Relaxed structures from a DFT study of interstitial O near the interface of SiO2 on Si(110)

They can include metastable forms and reference structures, such as a clean host or a free molecule. Learned potentials proposed many of the starting structures, and made any amorphous part.

A periodic cell (H6O74Si152), relaxed in r2SCAN:
232
Lattice="10.8886 0 0 0 11.5491 0 -0.1241 0.8352 31.0585" pbc="T T T"
Si 1.28 4.404 0.415
O 2.006 2.979 0.467
Si 1.552 0.147 0.647
Si 7.936 2.143 0.598
Si 7.935 6.077 0.637
Si 2.875 6.094 0.664
Si 1.416 7.881 0.711
Si 2.76 9.757 0.734
Si 6.678 0.158 0.791
Si 3.101 1.867 0.836
Si 6.67 4.112 0.832
Si 8.117 9.889 0.82
Si 6.692 8.033 0.861
Si 9.521 2.215 2.399
Si 10.815 4.224 2.405
Si 0.045 0.302 2.496
Si 9.435 6.105 2.498
Si 10.874 7.967 2.584
Si 9.562 9.925 2.645
Si 4.067 6.017 2.687
Si 4.02 9.851 2.715
Si 5.415 0.192 2.755
Si 5.419 4.107 2.779
Si 5.396 7.961 2.784
Si 4.147 2.152 2.852
Si 8.206 2.194 4.431
Si 1.28 4.138 4.413
Si 1.308 0.281 4.513
Si 8.16 6.063 4.506
Si 1.31 7.962 4.545
Si 6.854 0.257 4.581
Si 2.642 2.209 4.606
Si 6.846 4.119 4.6
Si 2.659 6.04 4.551
Si 6.817 7.981 4.626
Si 2.647 9.896 4.59
Si 8.202 9.889 4.577
Si 9.511 2.198 6.409
Si -0.022 4.125 6.397
Si 9.511 6.05 6.441
Si -0.023 0.276 6.459
Si 5.429 0.287 6.468
Si 4.051 2.213 6.493
Si 5.438 4.122 6.49
Si 4.063 6.042 6.457
Si -0.017 7.966 6.488
Si 5.415 7.981 6.508
Si 4.057 9.91 6.483
Si 9.525 9.892 6.506
Si 8.145 2.205 8.347
Si 1.342 4.128 8.342
Si 1.348 0.282 8.385
Si 6.778 0.283 8.397
Si 2.707 2.207 8.414
Si 6.784 4.128 8.411
Si 2.714 6.047 8.387
Si 8.141 6.055 8.368
Si 1.36 7.974 8.401
Si 6.777 7.977 8.426
Si 2.71 9.908 8.415
Si 8.137 9.903 8.406
Si -0.019 0.281 10.307
Si 5.425 0.282 10.325
Si 4.062 2.207 10.335
Si 9.508 2.206 10.274
Si -0.022 4.136 10.272
Si 5.426 4.131 10.334
Si 4.067 6.055 10.318
Si 9.508 6.062 10.287
Si -0.01 7.981 10.323
Si 4.066 9.906 10.347
Si 9.513 9.903 10.317
Si 5.426 7.982 10.355
Si 2.685 2.209 12.241
Si 8.149 2.206 12.203
Si 1.335 4.143 12.206
Si 6.794 4.137 12.247
Si 2.704 6.063 12.234
Si 8.153 6.065 12.216
Si 8.164 9.906 12.245
Si 1.335 11.826 12.242
Si 6.795 11.823 12.236
Si 1.341 7.988 12.265
Si 6.791 7.994 12.281
Si 2.705 9.911 12.277
Si 4.075 2.197 14.135
Si 9.526 2.206 14.107
Si -0.019 4.137 14.132
Si 4.087 6.082 14.142
Si 9.506 6.073 14.136
Si 5.417 4.127 14.16
Si -0.014 7.989 14.203
Si 5.423 8.007 14.214
Si 4.044 9.917 14.228
Si 9.505 9.905 14.182
Si -0.017 11.829 14.173
Si 5.425 11.836 14.152
Si 8.216 2.217 16.04
Si 1.462 4.123 15.967
Si 2.721 6.083 16.041
Si 8.08 6.066 16.004
Si 2.775 2.182 16.076
Si 6.788 4.11 16.069
Si 8.085 9.923 16.067
Si 1.331 11.866 16.113
Si 6.789 11.871 16.064
Si 1.305 7.984 16.171
Si 6.713 8.004 16.195
Si 2.677 9.914 16.183
Si 9.504 5.958 17.829
Si 9.638 2.35 17.945
Si 0.179 4.213 17.872
Si 4.12 2.199 18.022
Si 5.456 4.127 18.023
Si 4.035 6.005 17.981
Si 10.684 7.983 18.022
Si 9.426 9.988 17.97
Si -0.038 11.843 18.049
Si 5.462 11.818 18.008
Si 5.295 7.959 18.159
Si 4 9.992 18.166
H 3.215 2.203 19.211
O 8.595 2.781 19.154
O 8.596 5.532 19.15
O 1.008 4.356 19.307
O 3.096 5.972 19.332
O 6.437 11.737 19.334
O 6.37 4.151 19.405
O 8.556 10.137 19.37
O 0.869 11.629 19.41
O 6.121 7.701 19.582
O 3.137 10.3 19.551
Si 7.954 4.158 19.729
Si 1.906 5.354 20.225
Si 0.284 7.946 20.308
Si 7.444 10.888 20.267
Si 1.778 10.681 20.365
O 1.032 6.584 20.803
O 1.067 9.29 20.773
H 9.847 7.973 20.953
Si 6.128 8.216 21.11
O 6.681 9.736 21.108
O 8.27 4.143 21.289
O 8.083 11.941 21.313
O 2.508 4.538 21.47
O 1.983 11.487 21.739
O 4.639 8.26 21.762
O 6.99 7.23 22.085
O 3.123 2.129 22.376
O 4.96 4.024 22.393
Si 3.366 3.719 22.541
Si 8.733 4.624 22.74
Si 7.708 0.875 22.812
O 6.602 2.045 22.837
O 9.195 6.184 22.801
Si 2.105 1.008 22.942
O 9.988 3.753 23.237
Si 8.111 7.299 23.272
O 0.725 1.719 23.401
Si 6.085 3.453 23.427
Si 4.466 8.379 23.369
O 8.439 8.891 23.431
O 9.046 1.32 23.574
O 7.384 4.402 23.633
O 7.045 11.196 23.59
O 3.229 9.324 23.75
Si 10.238 2.326 23.961
O 4.153 6.901 23.973
O 5.843 8.957 24.011
O 2.922 4.075 24.069
Si 7.254 9.734 24.192
O 2.693 11.812 24.258
H 0.395 9.222 24.558
O 0.797 10.091 24.597
Si 2.395 10.293 24.747
O 7.835 6.885 24.837
O 5.329 3.325 24.868
Si 3.874 3.852 25.372
Si 3.625 6.768 25.502
O 10.18 2.572 25.569
O 2.03 7.101 25.551
O 7.62 9.917 25.756
O 10.301 7.213 25.895
O 9.107 4.919 26.103
O 3.974 5.304 26.094
Si 8.829 6.513 26.066
H 6.793 0.732 26.3
O 4.407 7.9 26.341
O 2.862 10.046 26.285
O 3.233 2.765 26.365
Si 0.843 7.043 26.646
Si 9.498 3.476 26.726
Si 6.817 10.902 26.781
O 5.319 10.354 26.923
Si 4.099 9.328 27.042
O 8.158 2.823 27.372
O 0.995 5.642 27.403
O 8.159 7.044 27.433
O 1.377 1.322 27.62
Si 2.64 2.312 27.787
O 1.049 8.192 27.753
O 10.473 3.624 28.013
O 7.506 10.828 28.243
O 9.887 11.999 28.39
Si 0.804 4.533 28.546
O 9.721 9.39 28.47
O 3.75 1.475 28.628
O 2.15 3.63 28.608
O 3.898 8.949 28.605
Si 7.475 3.355 28.742
O 7.345 4.952 28.691
O 5.973 2.779 28.812
Si 7.42 6.552 28.778
Si 0.571 12.084 28.776
O 5.92 7.166 28.858
Si 0.384 9.137 28.862
O 1.148 10.569 28.886
Si 8.962 10.759 28.892
Si 4.779 8.036 29.616
Si 4.895 1.947 29.662
O 0.462 5.231 29.974
O 8.327 2.929 30.068
O 8.295 6.965 30.093
O 0.723 1.246 30.226
O 3.762 7.055 30.414
O 0.457 8.515 30.351
O 8.894 10.797 30.502
O 5.647 12.306 30.46
O 5.535 9.029 30.64
H 3.557 10.62 30.635
O 4.18 2.853 30.793
H 5.571 5.019 30.772

A periodic cell (H6O74Si152), relaxed in r2SCAN:
232
Lattice="10.8886 0 0 0 11.5491 0 -0.1241 0.8352 31.0585" pbc="T T T"
Si 2.661 6.046 0.231
Si 1.408 4.067 0.426
Si 1.515 0.348 0.616
Si 7.921 2.171 0.611
Si 7.965 6.084 0.648
Si 1.373 7.957 0.6
Si 2.73 9.888 0.699
Si 6.62 0.219 0.829
Si 2.906 2.257 0.77
Si 8.015 9.9 0.77
Si 6.677 4.147 0.895
Si 6.637 7.989 0.89
O 3.675 5.812 1.456
Si 9.514 2.207 2.425
Si 0.04 4.128 2.424
Si 0.015 0.297 2.482
Si 9.533 6.051 2.455
Si 0.016 7.963 2.546
Si 9.534 9.899 2.582
Si 4.007 9.89 2.697
Si 5.352 0.266 2.766
Si 4.073 2.236 2.795
Si 5.534 4.067 2.915
Si 4.293 6.025 2.946
Si 5.457 8.046 2.88
Si 1.307 0.284 4.503
Si 8.258 2.163 4.484
Si 1.313 4.13 4.467
Si 8.233 6.048 4.483
Si 1.326 7.972 4.532
Si 6.841 0.271 4.578
Si 2.656 2.207 4.62
Si 2.683 6.048 4.619
Si 2.658 9.907 4.586
Si 8.236 9.921 4.567
Si 6.952 4.084 4.699
Si 6.905 7.996 4.672
Si 9.556 2.181 6.449
Si -0.005 4.128 6.428
Si 9.539 6.057 6.447
Si 0.023 0.274 6.481
Si 5.452 0.279 6.484
Si 4.082 2.204 6.498
Si 5.467 4.118 6.525
Si 4.098 6.046 6.506
Si 0.002 7.977 6.479
Si 5.458 7.979 6.526
Si 4.081 9.903 6.478
Si 9.551 9.912 6.505
Si 1.389 0.274 8.4
Si 6.799 0.277 8.41
Si 2.734 2.206 8.419
Si 8.166 2.198 8.366
Si 1.368 4.126 8.362
Si 6.807 4.123 8.441
Si 2.736 6.048 8.418
Si 8.159 6.055 8.371
Si 1.378 7.974 8.398
Si 6.8 7.979 8.449
Si 2.743 9.897 8.419
Si 8.162 9.903 8.408
Si 4.082 2.203 10.343
Si 9.529 2.198 10.287
Si -0.005 4.13 10.284
Si 4.086 6.052 10.342
Si 9.526 6.057 10.289
Si 0.007 7.976 10.322
Si 9.534 9.899 10.318
Si 0.004 11.823 10.312
Si 5.44 11.825 10.331
Si 5.443 4.127 10.355
Si 5.446 7.977 10.374
Si 4.086 9.897 10.355
Si 2.698 2.202 12.244
Si 8.162 2.197 12.209
Si 1.348 4.135 12.217
Si 2.715 6.056 12.248
Si 8.166 6.057 12.217
Si 8.177 9.899 12.242
Si 1.349 11.818 12.248
Si 6.808 11.814 12.239
Si 6.809 4.128 12.26
Si 1.353 7.98 12.267
Si 6.808 7.986 12.295
Si 2.717 9.902 12.279
Si 4.082 2.187 14.138
Si 9.534 2.195 14.112
Si -0.014 4.125 14.137
Si 9.515 6.062 14.134
Si 5.432 11.826 14.15
Si 5.425 4.116 14.168
Si 4.097 6.071 14.151
Si -0.009 7.979 14.199
Si 5.431 7.997 14.223
Si 4.052 9.907 14.231
Si 9.513 9.895 14.177
Si -0.01 11.819 14.174
Si 8.219 2.205 16.041
Si 1.462 4.108 15.972
Si 2.718 6.067 16.038
Si 8.087 6.055 16
Si 2.774 2.167 16.075
Si 6.794 4.1 16.073
Si 8.088 9.911 16.056
Si 1.328 11.851 16.116
Si 6.793 11.859 16.059
Si 1.307 7.97 16.165
Si 6.72 7.991 16.202
Si 2.674 9.899 16.178
Si 9.509 5.946 17.825
Si 9.636 2.338 17.946
Si 0.181 4.199 17.878
Si 4.119 2.182 18.018
Si 5.451 4.113 18.018
Si 4.027 5.988 17.974
Si 10.69 7.971 18.016
Si 9.421 9.965 17.96
Si 5.449 11.795 17.987
Si -0.049 11.828 18.051
Si 5.288 7.936 18.156
Si 3.991 9.97 18.158
O 8.586 2.773 19.147
O 8.586 5.526 19.136
H 3.217 2.182 19.21
O 1.007 4.346 19.316
O 3.093 5.963 19.329
O 8.522 10.073 19.346
O 6.416 11.696 19.315
O 6.36 4.141 19.402
O 0.867 11.619 19.405
O 3.133 10.282 19.546
O 6.083 7.65 19.592
Si 7.945 4.152 19.717
Si 1.904 5.352 20.227
Si 7.415 10.833 20.239
Si 0.28 7.944 20.305
Si 1.777 10.673 20.359
O 1.028 6.583 20.8
O 1.059 9.288 20.776
H 9.84 7.967 20.943
Si 6.1 8.169 21.117
O 6.642 9.694 21.091
O 8.262 4.144 21.275
O 8.066 11.893 21.266
O 2.506 4.552 21.481
O 1.989 11.492 21.724
O 4.62 8.198 21.794
O 6.984 7.192 22.081
O 3.107 2.143 22.378
O 4.963 4.021 22.379
Si 3.367 3.73 22.544
Si 8.734 4.61 22.726
Si 7.684 0.839 22.756
O 6.604 2.032 22.784
O 9.2 6.168 22.801
Si 2.098 1.01 22.93
O 9.979 3.721 23.208
Si 8.108 7.28 23.262
O 0.712 1.702 23.402
Si 6.093 3.433 23.396
Si 4.446 8.345 23.399
O 8.427 8.876 23.399
O 9.037 1.262 23.497
O 6.995 11.168 23.528
O 7.389 4.381 23.621
O 3.219 9.313 23.757
Si 10.2 2.283 23.921
O 4.099 6.889 24.038
O 5.839 8.913 24.021
O 2.951 4.092 24.078
Si 7.241 9.72 24.157
O 2.69 11.809 24.239
O 0.776 10.103 24.55
H 0.35 9.245 24.603
Si 2.371 10.297 24.726
O 5.353 3.288 24.842
O 7.834 6.882 24.83
Si 3.913 3.83 25.366
O 10.052 2.51 25.524
Si 3.617 6.728 25.581
O 2.01 6.941 25.715
O 7.647 9.958 25.705
O 10.295 7.177 25.918
O 9.069 4.897 26.085
O 4.042 5.263 26.127
Si 8.814 6.495 26.064
H 6.814 0.799 26.153
O 3.262 2.716 26.323
O 2.814 10.051 26.269
O 4.362 7.904 26.395
Si 9.407 3.432 26.682
O 5.295 10.43 26.687
Si 6.801 10.979 26.661
Si 0.787 7.037 26.764
Si 4.108 9.398 26.985
O 8.06 2.842 27.37
O 8.146 7.038 27.428
O 1.339 1.335 27.566
Si 2.62 2.301 27.733
O 0.776 5.77 27.744
O 0.992 8.306 27.731
O 10.445 3.52 27.914
O 7.412 10.94 28.162
O 9.623 9.494 28.377
O 9.814 12.094 28.366
O 2.13 3.65 28.497
O 3.694 1.495 28.643
Si 0.704 4.411 28.588
O 4.031 9.168 28.579
O 7.306 4.98 28.715
Si 0.501 12.164 28.745
O 5.888 2.846 28.834
Si 7.403 3.381 28.753
Si 7.399 6.577 28.777
O 5.913 7.223 28.833
Si 0.272 9.237 28.818
Si 8.864 10.855 28.83
O 1.061 10.649 28.88
Si 4.7 8.041 29.533
Si 4.775 2.072 29.696
O 3.482 7.041 29.953
O 8.265 2.932 30.065
O 0.338 4.672 30.14
O 8.275 6.992 30.091
O 0.672 1.349 30.182
O 0.275 8.644 30.319
O 8.764 10.858 30.436
O 5.501 0.91 30.554
H 3.537 10.737 30.609
O 3.997 3.072 30.701
O 5.317 8.816 30.805
H 5.53 5.075 30.878

A periodic cell (H6O74Si152), relaxed in HSE06:
232
Lattice="10.8886 0 0 0 11.5491 0 -0.1241 0.8352 31.0585" pbc="T T T"
O 2.231 5.089 0.149
Si 1.307 3.818 0.504
Si 1.496 0.295 0.643
Si 7.92 2.214 0.638
Si 7.982 6.125 0.647
Si 3.066 6.346 0.713
Si 1.45 7.997 0.737
Si 2.889 2.135 0.818
Si 2.744 9.913 0.755
Si 6.636 0.264 0.864
Si 6.672 4.19 0.859
Si 6.787 8.135 0.871
Si 8.13 10.019 0.858
Si 0.033 0.335 2.532
Si 9.469 2.202 2.472
Si 10.858 4.109 2.47
Si 9.518 6.069 2.469
Si 0.003 7.985 2.593
Si 4.013 9.915 2.731
Si 9.585 9.954 2.664
Si 5.358 0.282 2.795
Si 4.054 2.227 2.817
Si 5.413 4.136 2.797
Si 4.129 6.083 2.76
Si 5.421 8.039 2.763
Si 1.312 0.31 4.533
Si 8.175 2.202 4.483
Si 1.289 4.145 4.473
Si 8.188 6.065 4.469
Si 6.816 0.284 4.609
Si 2.644 2.234 4.644
Si 6.842 4.136 4.613
Si 2.661 6.066 4.572
Si 1.311 7.987 4.559
Si 6.845 8.004 4.601
Si 2.645 9.92 4.605
Si 8.196 9.928 4.576
Si 9.508 2.212 6.431
Si 10.855 4.144 6.427
Si 9.499 6.066 6.433
Si -0.026 0.292 6.469
Si 5.42 0.289 6.499
Si 4.065 2.223 6.511
Si 5.437 4.141 6.5
Si 4.059 6.057 6.471
Si 5.427 7.986 6.487
Si 10.857 7.984 6.487
Si 4.058 9.911 6.49
Si 9.516 9.915 6.505
Si 1.349 0.285 8.385
Si 6.776 0.285 8.411
Si 2.7 2.214 8.414
Si 8.137 2.21 8.357
Si 1.337 4.137 8.356
Si 6.781 4.135 8.415
Si 2.706 6.057 8.393
Si 8.133 6.063 8.36
Si 1.346 7.979 8.398
Si 6.77 7.983 8.417
Si 2.704 9.905 8.415
Si 8.131 9.907 8.404
Si -0.026 0.276 10.3
Si 5.412 0.279 10.325
Si 4.054 2.205 10.33
Si 9.503 2.202 10.274
Si -0.031 4.134 10.276
Si 5.415 4.13 10.327
Si 4.059 6.055 10.316
Si 9.5 6.06 10.276
Si -0.02 7.978 10.317
Si 5.418 7.98 10.346
Si 4.057 9.901 10.342
Si 9.507 9.899 10.309
Si 2.672 2.199 12.228
Si 8.135 2.195 12.191
Si 1.326 4.133 12.203
Si 6.783 4.126 12.232
Si 2.693 6.053 12.226
Si 8.139 6.054 12.197
Si 8.151 9.895 12.228
Si 1.327 11.814 12.231
Si 6.784 11.811 12.227
Si 1.333 7.977 12.252
Si 6.781 7.983 12.271
Si 2.695 9.899 12.266
Si 4.061 2.178 14.115
Si 9.515 2.187 14.086
Si -0.035 4.119 14.12
Si 5.402 4.108 14.138
Si 4.076 6.064 14.128
Si 9.494 6.055 14.11
Si 5.411 11.817 14.135
Si -0.029 7.97 14.179
Si 5.411 7.989 14.204
Si 4.032 9.898 14.214
Si 9.492 9.884 14.157
Si -0.032 11.809 14.152
Si 1.448 4.095 15.949
Si 2.756 2.152 16.049
Si 8.205 2.192 16.012
Si 6.783 4.085 16.031
Si 8.068 6.044 15.971
Si 2.7 6.056 16.016
Si 8.068 9.895 16.033
Si 6.779 11.845 16.038
Si 1.285 7.955 16.143
Si 1.31 11.836 16.09
Si 6.698 7.977 16.186
Si 2.651 9.884 16.154
Si 9.494 5.924 17.792
Si 9.628 2.322 17.912
Si 0.171 4.183 17.858
Si 4.017 5.958 17.947
Si 9.402 9.947 17.936
Si 4.111 2.164 17.982
Si 5.446 4.089 17.974
Si 10.667 7.951 17.99
Si -0.064 11.81 18.025
Si 5.433 11.772 17.963
Si 5.261 7.915 18.147
Si 3.968 9.955 18.134
O 8.582 2.751 19.113
O 8.57 5.498 19.097
H 3.215 2.179 19.175
O 0.989 4.328 19.297
O 3.104 5.889 19.31
O 8.5 10.052 19.315
O 6.389 11.657 19.295
O 6.354 4.111 19.354
O 0.849 11.608 19.378
O 3.112 10.279 19.517
O 6.038 7.626 19.588
Si 7.935 4.126 19.679
Si 1.901 5.316 20.209
Si 7.392 10.797 20.215
Si 0.279 7.92 20.273
Si 1.756 10.662 20.331
O 1.044 9.272 20.73
O 1.049 6.571 20.758
H 9.848 7.928 20.927
Si 6.087 8.136 21.116
O 6.628 9.657 21.068
O 8.251 4.117 21.235
O 8.042 11.848 21.248
O 2.478 4.523 21.48
O 1.952 11.465 21.707
O 4.622 8.161 21.817
O 6.984 7.167 22.073
O 3.053 2.112 22.371
O 4.933 3.959 22.357
Si 3.337 3.691 22.539
Si 7.663 0.786 22.739
Si 8.706 4.569 22.693
O 6.591 1.983 22.754
O 9.184 6.122 22.771
Si 2.058 0.97 22.923
O 9.935 3.666 23.189
Si 8.115 7.245 23.25
O 0.675 1.654 23.407
Si 6.072 3.379 23.363
Si 4.453 8.309 23.421
O 8.426 8.841 23.383
O 9.013 1.205 23.481
O 6.978 11.119 23.52
O 7.353 4.347 23.574
O 3.245 9.296 23.772
Si 10.16 2.236 23.912
O 5.854 8.857 24.04
O 2.955 4.054 24.08
O 4.077 6.865 24.062
Si 7.248 9.678 24.155
O 2.665 11.774 24.227
O 0.806 10.034 24.61
H 0.394 9.18 24.735
Si 2.397 10.266 24.749
O 5.348 3.212 24.811
O 7.888 6.851 24.826
Si 3.929 3.779 25.355
O 9.998 2.463 25.511
Si 3.642 6.668 25.613
O 7.681 9.92 25.691
O 2.04 6.814 25.816
O 10.351 7.104 25.947
O 9.064 4.857 26.09
O 4.113 5.203 26.112
Si 8.856 6.457 26.067
H 6.842 0.731 26.23
O 3.269 2.688 26.329
O 2.885 10.033 26.281
O 4.378 7.851 26.418
Si 9.4 3.393 26.685
Si 6.862 10.899 26.705
Si 0.81 6.97 26.845
O 5.367 10.332 26.774
Si 4.141 9.337 27.018
O 8.063 2.831 27.415
O 8.21 7.028 27.427
O 1.4 1.273 27.604
Si 2.65 2.28 27.75
O 1.03 8.277 27.752
O 10.478 3.471 27.875
O 0.734 5.761 27.896
O 7.515 10.828 28.182
O 9.889 11.995 28.351
O 2.134 3.623 28.502
Si 0.691 4.343 28.64
O 4.024 9.089 28.613
O 9.702 9.403 28.579
O 3.746 1.508 28.657
O 7.346 5.001 28.722
Si 7.419 3.404 28.788
Si 7.476 6.594 28.789
Si 0.56 12.094 28.77
O 5.898 2.901 28.9
O 6.015 7.285 28.854
Si 0.378 9.163 28.917
Si 8.94 10.795 28.898
O 1.135 10.592 28.951
Si 4.977 8.26 29.622
Si 4.793 2.091 29.735
O 8.278 2.963 30.102
O 8.352 6.979 30.11
O 0.679 1.293 30.203
O 0.283 4.46 30.203
O 0.506 8.525 30.391
O 5.83 9.278 30.533
O 8.826 10.941 30.495
O 5.532 0.936 30.588
O 4.058 7.398 30.612
O 3.973 3.047 30.748
H 3.558 10.715 30.669
H 5.576 5.08 30.797

A periodic cell (H6O74Si152, charge +1, net moment 1 μB), relaxed in HSE06:
232
Lattice="10.8886 0 0 0 11.5491 0 -0.1241 0.8352 31.0585" pbc="T T T"
O 2.237 5.085 0.155
Si 1.307 3.817 0.492
Si 1.494 0.294 0.629
Si 7.92 2.211 0.626
Si 7.981 6.123 0.636
Si 3.071 6.346 0.705
Si 1.451 7.997 0.726
Si 2.746 9.912 0.745
Si 2.892 2.131 0.807
Si 6.671 4.189 0.849
Si 8.133 10.018 0.847
Si 6.636 0.263 0.856
Si 6.788 8.135 0.862
Si 0.034 0.331 2.523
Si 9.467 2.202 2.463
Si 10.858 4.105 2.461
Si 9.518 6.069 2.461
Si 0.006 7.981 2.585
Si 4.012 9.918 2.722
Si 9.585 9.953 2.657
Si 5.36 0.28 2.789
Si 4.052 2.228 2.809
Si 5.414 4.133 2.788
Si 4.132 6.087 2.757
Si 5.426 8.038 2.76
Si 1.311 0.312 4.523
Si 8.175 2.198 4.473
Si 1.287 4.147 4.462
Si 8.191 6.062 4.459
Si 6.814 0.285 4.604
Si 2.647 2.23 4.638
Si 6.839 4.14 4.608
Si 2.664 6.062 4.566
Si 1.309 7.988 4.552
Si 6.845 8.007 4.599
Si 2.648 9.915 4.6
Si 8.199 9.925 4.57
Si 9.504 2.216 6.423
Si 10.858 4.139 6.42
Si 9.497 6.069 6.428
Si -0.023 0.287 6.463
Si 5.422 0.285 6.497
Si 4.063 2.226 6.507
Si 5.44 4.137 6.496
Si 4.057 6.06 6.47
Si 5.431 7.981 6.486
Si 10.86 7.979 6.483
Si 4.055 9.914 6.488
Si 9.515 9.919 6.502
Si 1.344 0.29 8.384
Si 6.774 0.288 8.41
Si 2.703 2.211 8.413
Si 8.142 2.204 8.355
Si 1.333 4.141 8.354
Si 6.779 4.139 8.414
Si 2.707 6.052 8.392
Si 8.138 6.057 8.358
Si 1.341 7.983 8.399
Si 6.768 7.987 8.419
Si 2.705 9.9 8.414
Si 8.136 9.902 8.404
Si 4.051 2.209 10.332
Si 9.5 2.206 10.276
Si -0.028 4.129 10.277
Si 5.418 4.125 10.329
Si 4.055 6.059 10.318
Si 9.497 6.063 10.279
Si -0.019 7.974 10.322
Si 5.42 7.975 10.349
Si 4.053 9.906 10.346
Si 9.503 9.903 10.314
Si -0.023 11.821 10.304
Si 5.415 11.823 10.327
Si 2.675 2.194 12.233
Si 8.136 2.192 12.195
Si 1.324 4.136 12.206
Si 6.78 4.13 12.238
Si 2.695 6.05 12.23
Si 8.139 6.052 12.199
Si 8.151 9.893 12.234
Si 1.324 11.817 12.237
Si 6.78 11.816 12.233
Si 1.33 7.979 12.259
Si 6.777 7.987 12.277
Si 2.696 9.895 12.273
Si 4.059 2.181 14.124
Si 9.513 2.19 14.091
Si -0.035 4.117 14.124
Si 5.402 4.106 14.146
Si 4.074 6.066 14.134
Si 9.491 6.058 14.114
Si 5.41 11.815 14.144
Si -0.029 7.968 14.187
Si 5.412 7.986 14.211
Si 4.029 9.9 14.224
Si 9.49 9.887 14.165
Si -0.032 11.808 14.16
Si 8.205 2.192 16.019
Si 1.446 4.098 15.955
Si 6.78 4.087 16.041
Si 8.066 6.043 15.975
Si 2.699 6.056 16.022
Si 8.068 9.894 16.04
Si 6.778 11.848 16.044
Si 2.755 2.152 16.059
Si 1.308 11.838 16.098
Si 1.282 7.957 16.152
Si 6.696 7.978 16.194
Si 2.65 9.884 16.163
Si 9.492 5.926 17.798
Si 9.626 2.323 17.921
Si 0.171 4.183 17.867
Si 9.402 9.947 17.945
Si 4.109 2.164 17.992
Si 5.442 4.091 17.987
Si 4.013 5.961 17.957
Si 10.666 7.95 18
Si -0.065 11.81 18.035
Si 5.433 11.773 17.972
Si 3.968 9.955 18.143
Si 5.261 7.916 18.157
O 8.571 2.753 19.11
O 8.563 5.499 19.093
H 3.208 2.174 19.18
O 0.991 4.328 19.3
O 3.092 5.901 19.31
O 8.498 10.05 19.317
O 6.395 11.659 19.294
O 6.35 4.114 19.363
O 0.853 11.607 19.38
O 3.112 10.279 19.52
O 6.04 7.627 19.591
Si 7.932 4.128 19.687
Si 1.899 5.318 20.219
Si 7.392 10.799 20.223
Si 0.275 7.92 20.289
Si 1.758 10.662 20.341
O 1.045 9.272 20.731
O 1.039 6.568 20.766
H 9.84 7.934 20.934
Si 6.086 8.136 21.122
O 6.624 9.659 21.067
O 8.262 4.119 21.237
O 8.046 11.851 21.248
O 2.486 4.524 21.48
O 1.956 11.466 21.711
O 4.62 8.161 21.816
O 6.986 7.167 22.072
O 3.062 2.113 22.367
O 4.94 3.962 22.357
Si 3.345 3.691 22.541
Si 7.67 0.79 22.742
Si 8.713 4.573 22.698
O 6.6 1.988 22.754
O 9.188 6.126 22.771
Si 2.067 0.974 22.927
O 9.942 3.67 23.191
Si 8.116 7.247 23.251
O 0.685 1.66 23.407
Si 6.078 3.382 23.365
Si 4.452 8.31 23.422
O 8.426 8.843 23.383
O 9.024 1.206 23.476
O 6.983 11.123 23.52
O 7.359 4.351 23.575
O 3.241 9.293 23.773
Si 10.168 2.238 23.911
O 5.853 8.862 24.036
O 2.959 4.053 24.08
O 4.084 6.864 24.061
Si 7.248 9.682 24.155
O 2.674 11.776 24.229
O 0.805 10.043 24.609
H 0.392 9.187 24.718
Si 2.396 10.268 24.748
O 5.354 3.215 24.813
O 7.887 6.851 24.826
Si 3.934 3.78 25.356
O 10.004 2.461 25.51
Si 3.646 6.668 25.611
O 7.677 9.921 25.693
O 2.043 6.817 25.809
O 10.353 7.106 25.941
O 9.069 4.857 26.088
O 4.115 5.204 26.115
Si 8.859 6.457 26.061
H 6.839 0.735 26.236
O 3.276 2.688 26.33
O 2.88 10.034 26.281
O 4.379 7.851 26.419
Si 9.403 3.393 26.679
Si 6.858 10.901 26.705
Si 0.813 6.969 26.835
O 5.362 10.335 26.78
Si 4.138 9.338 27.015
O 8.064 2.832 27.408
O 8.215 7.026 27.425
O 1.402 1.268 27.599
Si 2.65 2.277 27.745
O 1.032 8.273 27.751
O 10.476 3.466 27.876
O 0.739 5.758 27.885
O 7.511 10.826 28.184
O 9.889 11.991 28.344
O 2.133 3.616 28.505
Si 0.692 4.342 28.629
O 4.019 9.088 28.612
O 9.701 9.398 28.581
O 3.743 1.503 28.658
O 7.342 5 28.729
Si 7.421 3.403 28.779
Si 7.479 6.593 28.781
Si 0.559 12.089 28.76
O 5.903 2.894 28.9
O 6.02 7.287 28.854
Si 0.378 9.159 28.91
Si 8.939 10.792 28.89
O 1.133 10.588 28.956
Si 4.977 8.261 29.613
Si 4.794 2.086 29.728
O 8.281 2.962 30.096
O 8.354 6.978 30.107
O 0.674 1.29 30.198
O 0.284 4.465 30.196
O 0.508 8.518 30.388
O 5.825 9.278 30.533
O 8.83 10.944 30.491
O 5.528 0.93 30.587
O 4.064 7.395 30.61
O 3.98 3.045 30.747
H 3.565 10.718 30.663
H 5.569 5.076 30.794
